DFT results

Within r2SCAN, brannerite-type magnesium metavanadate is found to have a calculated bandgap of 2.98 eV.

KCr5Se8 in P2/m (transition: Curie) was studied in PBE force theorem, mean field, where its TC (MFA, magnetic force theorem) equals 205 K.

tetragonal BCoHoS in P4/nmm was studied in PBE, where its E_f equals -1.07 eV per atom.

monoclinic F8Mn3 in C2/m was studied in r2SCAN+rVV10, where its calculated bandgap equals 0.55 eV.

Within the RPA on formation and cohesion (on PBEsol's orbitals), tetragonal In4Pt in P4/mmm (remark: from fcc In) is found to have a ΔEf^RPA of -0.24 eV per atom.

Within r2SCAN+rVV10, monoclinic FHgOTl in P21/m is found to have a calculated bandgap of 0.90 eV.

Within PBE, MgZrS2 in P63/mmc is found to have an E_f of -1.48 eV per atom.

Within r2SCAN, cubic CaSe3Y3 in Pm-3m is found to have an E_f of -1.71 eV per atom.

tetragonal spinel iron chromite was studied in r2SCAN+U, where its bipolar splitting equals 0.00 eV.

cubic BeCo2 in Fd-3m was studied in r2SCAN (remark: the magnetic order is undecided), where its site magnetic moment (max.) equals 1.83 μB, its magnetization equals 1.19 T and its absolute DOS spin polarization at EF equals 66 %.

Within r2SCAN+U+rVV10, rhombohedral CoI12Sc7 in R-3 is found to have a net magnetic moment μ of 0.00 μB/atom.

Within HSE06, orthorhombic AlSbTeZn in Pmm2 is found to have a calculated bandgap of 1.96 eV.

Be3H4ClF in P1 was studied in HSE06, where its ΔE vs. competing phases equals 30 meV atom⁻¹.

monoclinic ArCl3CsZn in P21 was studied in r2SCAN, where its net magnetic moment μ equals 0.00 μB/atom.

Within r2SCAN, rhombohedral Al2Co4NbTi in R-3m is found to have a D_calc of 7.06 g/cc, a ΔE vs. competing phases of 12 meV atom⁻¹, an atomisation energy per atom of 5.17 eV per atom and a DOS(EF) of 0.40 per eV per atom.

Within HSE06, rhombohedral HfMnO3 in R3c is found to have a HSE06 band gap of 4.62 eV.